Calculated properties

LaSc2Cu9 (P63/mmc, hexagonal) | r2SCAN meta-GGA | states at the Fermi level per eV per atom of its element (La 5d): 1.29 | states at the Fermi level per eV per atom of its element (La 4f): 0.11 | states at the Fermi level per eV per atom of its element (Sc 3d): 1.17 | states at the Fermi level per eV per atom of its element (Cu 3d): 0.19